Calculated properties

tetragonal In3 P2 Sb1 [No. 119] by PBE+D3(BJ) (remark: doubtful: the cell and its end members may not have kept one structure) -> mixing energy relative to InSb and InP in the F-43m structure 42.72 meV/atom
In4Sb3P [P-43m] by WC (remark: doubtful: it includes the strain energy of another functional's geometry) -> mixing energy relative to InSb and InP in the F-43m structure 33.07 meV/atom